{"compound": "slab of hexagonal wurtzite AlN(0001) in contact on both sides with the (0001) surface of short-circuited cobalt electrodes", "system": "8 cation planes thick, hcp Co strained to fit the film, abrupt single-domain model, at the interface that the polarization points toward", "method": "r2SCAN+rVV10", "remark": "not checked against measurements; an electrode reconstructed", "interfacial Al–Co contact density (Al in the film, Co in the electrode) [per nm²]": 29.2, "min. contact length (film Al to electrode Co) [Å]": 2.48, "average Al(film)–Co(electrode) bond length [Å]": 2.74}